Computed values

Task: estimate the SCAN result for Be1 S1 Te2 Zn2 (P63mc, No. 186) (remark: doubtful: it includes the strain energy of another functional's geometry).
Answer: formation energy -0.59 eV/atom

Q: What does vdW-DF2 give for Al1 F4 Ga3 O4 (P-6m2, No. 187)?
A: The formation energy is -2.58 eV/atom.

Task: estimate the r2SCAN+rVV10 result for Sr2Sb2O7 (Imma).
Answer: formation energy -2.41 eV/atom

Q: What does DFT-PBEsol give for NbMoAgAl5 (Pmm2)?
A: The formation energy is -0.27 eV/atom.

Task: estimate the DFT-HSE06 result for Hg4C4PN7 (P1) (remark: doubtful: it includes the strain energy of another functional's geometry).
Answer: formation energy 0.46 eV/atom

Task: estimate the DFT-PBEsol result for InRu2Al3 (P4/mmm).
Answer: formation energy -0.41 eV/atom

Q: What does DFT (LDA) give for Ga1 Nb1 Ni2 (P4/mmm, No. 123)?
A: The formation energy is -0.36 eV/atom.

Task: estimate the rev-vdW-DF2 result for Pt3 V5 (P-4m2, No. 115) (remark: doubtful: it includes the strain energy of another functional's geometry).
Answer: formation energy -0.45 eV/atom